| Formula | Space group | Case | Method | Remark | Result |
|---|---|---|---|---|---|
| RbAlS2 | C2/c | - | r2SCAN | - | hole effective mass mh* harmonically averaged over directions 1.677 m₀; median optical excitation energy 7.829 eV; energy relative to the Immm phase -19.14 meV/atom |
| Rb3NbTe4 | I-43m | - | PBEsol | - | hole effective mass mh* harmonically averaged over directions 0.768 m₀; single-crystal elastic constant C11 26.65 GPa; single-crystal elastic constant C12 4.69 GPa; single-crystal elastic constant C44 -3.19 GPa |
| Al2SSe2 | Immm | - | r2SCAN | doubtful | hole effective mass mh* harmonically averaged over directions 0.501 m₀ |
| Mg2YAsO6 | R3 | - | r2SCAN | doubtful: two programs disagree under PBEsol | hole effective mass mh* harmonically averaged over directions 4.214 m₀ |
| Mg3Hg2Se5 | I-4m2 | - | MS1 | - | hole effective mass mh* harmonically averaged over directions 0.386 m₀ |
| rocksalt NaF | Fm-3m | +1.6% (001) biaxial strain | PBEsol | - | hole effective mass mh* harmonically averaged over directions 2.380 m₀; ΔE vs. the undeformed cell 1.613 meV/atom; ⟨σ∥⟩ (tension positive) 1.681 GPa |
| Be3Hg2Zn3S8 | P3m1 | - | r2SCAN | - | hole effective mass mh* harmonically averaged over directions 0.772 m₀ |
| LiCdInSe3 | Cm | - | PBEsol | - | hole effective mass mh* harmonically averaged over directions 0.364 m₀; GH 13.54 GPa; E_VRH 36.22 GPa; polycrystalline Poisson's ratio ν (Hill average) 0.337; longitudinal sound velocity vl (polycrystalline) 3.348 km/s |